First-principles data

compound	space group	system	method	remark	principal component of A(¹⁷O) with the smallest absolute value [MHz]	¹⁷O A-tensor eigenvalue of intermediate magnitude [MHz]	¹⁷O A-tensor eigenvalue of largest magnitude [MHz]	core-polarization contribution to the ¹⁷O isotropic hyperfine coupling constant [MHz]
monoclinic hafnium oxide	#14	yttrium atom occupying a hafnium lattice site complexed with a scandium atom occupying a hafnium lattice site, charge -1, spin 1/2, about C1 symmetry, nucleus: O with 2 Hf at 2.02 to 2.04 Å and 1 Y at 2.29 Å, 2.7 Å from the atom with the most spin	hybrid DFT (HSE06)	this charge is never the stable one	0.86	1.06	-29.1	8.42
monoclinic zirconia	-	oxygen monovacancy complexed with a strontium atom occupying a zirconium lattice site, charge -1, spin 1/2, on the O site with 3 Zr at a mean 2.09 Å, about C1 symmetry, nucleus: O with 3 Zr at 2.07 to 2.15 Å, 2.15 Å from the atom with the most spin	hybrid DFT (HSE06)	-	-3.61	-3.65	-10.8	1.52